Calculated properties

| Compound | Symmetry | System | Method | Remark | Result | experiment |
|---|---|---|---|---|---|---|
| MoSeTe | P-6m2, hexagonal | - | rev-vdW-DF2 | - | volume 22.8 Å³ per atom | - |
| Tl2BiSbS4 | C2/m, monoclinic | - | HSE06 | - | computed band gap 0.41 eV | - |
| cubic CsHgCl3 | Pm-3m | +1.5% uniaxial strain along [110] | PBE+D3(BJ) | - | lowest optical phonon at the zone centre (negative if imaginary) 35.33 cm⁻¹ | - |
| La3FeAl2O9 | P4/mmm, tetragonal | - | PET-OMat-S (machine-learned potential) | without LO-TO splitting | highest zone-center phonon 714 cm⁻¹ | - |
| Co2As | P4/nmm, tetragonal | lattice parameters set to Cu2As values | r2SCAN | - | mean distance to the nearest neighbour 2.454 Å; mean distance from the Co site to its first shell of neighbours 2.611 Å | - |
| 6H-SiC | P63mc, hexagonal | initial space group P63mc, form 2 | r2SCAN | - | formation energy -0.36 eV per atom | formation enthalpy = -65.2 kJ/mol (6H, 298 K) |
| Ba3ZrNb2O9 | P4/mmm, tetragonal | - | PBEsol | - | volume 13.9 Å³ per atom | - |
| YTlBr4 | Cmmm | - | GW (G0W0 from PBE) | - | computed smallest direct gap 4.729 eV | - |
| TaAs | P-6m2 | - | MS2 | - | density of states within about 0.2 eV of the Fermi level 0.139 states/eV per atom | - |
| Co2Ag2Al3 | Cm | +1% uniaxial strain along [001] | PBE | - | lattice constant a 11.44 Å; lattice constant b 2.844 Å; lattice constant c 6.879 Å; density 6.656 g/cm³; mean distance to the nearest neighbour 2.490 Å; shortest distance from Ag to its first shell of neighbours 2.599 Å | - |
| TaNbP2 | P1 | Cm order | PBEsol | - | computed band gap 0.00 eV | - |
| ordered In0.25Al0.75Sb | Pmm2, orthorhombic | - | GW (G0W0 from PBEsol) | - | computed band gap 1.22 eV | - |